K2SnAs2 (potassium tin arsenide) in Ibam, -1.6% strain applied along the [010] axis by GGA-PBEsol → average volume per atom 33.1 A^3/atom
Zr3AlN (zirconium aluminum nitride) in Cmcm, +3% strain applied along the [001] axis by MACE-MPA-0 (machine-learned potential) → average volume per atom 17.5 A^3/atom
TaWN2 in P-3m1 by PET-MAD-S 1.6 (machine-learned potential) → average volume per atom 10.4 A^3/atom
ZrHf4S6Se4 in P3m1, at 0.5 gigapascals by PET-OMat-S+D3(BJ) (machine-learned potential) → average volume per atom 22.4 A^3/atom
Ag-Cu compound Ag9Cu in C2/m, -1% strain applied along the [001] axis by PET-OMat-S (machine-learned potential) → average volume per atom 17.2 A^3/atom
Sn8GePb7 in P-4, (110)-plane biaxial strain: -0.8% by r2SCAN meta-GGA → average volume per atom 37.0 A^3/atom
Co2Ni5SiGe3 in P3m1 by MACE-MPA-0 (machine-learned potential) → average volume per atom 12.3 A^3/atom
ZrPd in P4/nmm by r2SCAN meta-GGA → average volume per atom 18.7 A^3/atom